DFT results

PBE gives Cr3ZrCN3 [P3m1] (on the lattice of Cr3RuCN3) an electronic density of states near the Fermi level (within about 0.2 eV) of 0.665 states/eV per atom.